Computed values

At the PBEsol+SOC level, MnInAl2 (I4/mmm) shows a net magnetic moment μ of 0.5 μB per atom.

According to r2SCAN+rVV10, Hf3TaSe6Te2 (P2/m) has an average volume per atom of 26 Å^3/atom.

At the PBEsol on HSE06 bands + spin-orbit coupling level, SrZn2P2 (P-3m1) shows a mean mobility of electrons over crystal directions at 300 K of 117.5 cm² V⁻¹ s⁻¹, a μ_e in the basal plane at 300 K of 157.9 cm² V⁻¹ s⁻¹, a μ_e,∥c (300 K) of 36.83 cm² V⁻¹ s⁻¹, a direction-averaged hole drift mobility at 300 K of 174.9 cm² V⁻¹ s⁻¹, a basal-plane μ_p at 300 K of 210.3 cm² V⁻¹ s⁻¹ and a μ_h,c (300 K) of 104.0 cm² V⁻¹ s⁻¹.

According to r²SCAN, chalcopyrite zinc silicon phosphide has an a-axis length of 5.377 Å, a lattice parameter c of 10.47 Å, a mass per unit volume of 3.411 g/cm³, a mean NN distance of 2.283 Å, a min. Zn–1NN distance of 2.362 Å and a longest Zn–neighbour distance in the first coordination sphere of 2.362 Å. Experiment gives it a = 5.4, c = 10.441 Å (chalcopyrite, 298 K) and a density of 3.39 g/cm³ (X-ray).

At the HISS level, HfVSi2O7 (C2) shows a Debye characteristic temperature from elastic data of 586.5 K.

At the HSE level, Hf3TiCN3 (P4/mmm) shows an average volume per atom of 11 Å^3/atom.

At the r²SCAN level, Pt2SO (Fmmm) shows a calculated band gap of 0.0 eV.

At the GGA-PBEsol level, Ti2IrSi5 (C222) shows a ΔE_f of -0.6 eV atom⁻¹.